| crystal | symmetry | case | measured | theory | result |
|---|---|---|---|---|---|
| Ti3NiS6 | R-3 | +3% uniaxial strain along [1-100] | - | GGA-PBEsol | electronic DOS in a window of about ±0.2 eV centered on the Fermi energy 0.368 states/eV per atom; E_strain 6.411 meV atom⁻¹; axial stress under uniaxial loading (tensile positive) 4.356 GPa |
| Ru3Cu2Al5 | P2/m | - | - | r²SCAN | mean Cu-site bond distance (CN = 14) 2.755 Å |
| BN | Fmm2, No. 42 | +3% shear strain between [100] and [010] | - | r²SCAN+rVV10 | mean nearest-neighbor separation 1.444 Å; minimum first-shell coordination distance d_min of B 1.444 Å; distance from boron to the furthest atom in its first coordination sphere 1.445 Å |
| WTiO₄ | I4₁md, No. 109 | +2.4% biaxial strain in the (001) plane | - | GGA-PBEsol | cell volume per atom 11.1 Å³ per atom |
| In4AlP2Sb3 | C2 | - | - | PET-OMat-S (machine-learned potential) | cell volume per atom 24.5 Å³ per atom |
| GeSe₂ | I-42d, No. 122 | +1.6% biaxial strain in the (001) plane | unstrained GeSe2 (phase not stated): refractive index = 2.83 (at 589 nm, middle principal value) | G0W0+BSE | n_BSE(589 nm) 2.666 |
| CsScTe2 | P63/mmc | on the lattice of RbScTe2 | - | SevenNet-0 (machine-learned potential) | bulk modulus B 34 GPa |
| Li₄CuBr₅ | R3m, No. 160 | -1% uniaxial strain along [11-20] | - | r²SCAN | electron effective mass 0.38 m_0 |
| Ca₂YSe₃ | P-3m1, No. 164 | - | - | TM | electronic DOS in a window of about ±0.2 eV centered on the Fermi energy 0.239 states/eV per atom |
| In₂Al₂NP₃ | Pmm2, No. 25 | - | - | r²SCAN | unit-cell edge length a 3.885 Å; lattice constant b 7.664 Å; unit-cell parameter c 5.354 Å; mass per unit volume 4.069 g/cc; mean nearest-neighbor separation 2.209 Å |
| BeCd₃Se₂Te₂ | Pmm2, No. 25 | - | - | GGA-PBEsol | calculated E_gap 0.68 eV |
| Mo₃Co₃Ag | R3m, No. 160 | at 8 GPa | - | GGA-PBEsol | magnetization M 0.24 μ_B/atom |
| InGeTe₃ | R-3, No. 148 | - | - | LDA | electron effective mass 0.08 m_0 |
| Pb₂Zn₃STe₄ | R3m, No. 160 | on the lattice of Cd2Zn3STe4 | - | MS2 | calculated E_gap 0.49 eV |
| MnPtCoGe | F-43m | - | - | LDA | electronic DOS in a window of about ±0.2 eV centered on the Fermi energy 1.027 states/eV per atom; mean Fermi speed 2.558 10⁵ m/s; spin polarisation of the electronic states near the Fermi level -55.07 %; highest spin magnetic moment among all atomic sites 3.249 μB |
| LuCoAl₄ | Cmcm, No. 63 | - | - | GGA-PBEsol | mass per unit volume 5.793 g/cc; mean nearest-neighbor separation 2.507 Å; unit-cell edge length a 3.989 Å; lattice constant b 15.18 Å; unit-cell parameter c 6.473 Å; mean Lu-site bond distance (CN = 15) 3.104 Å |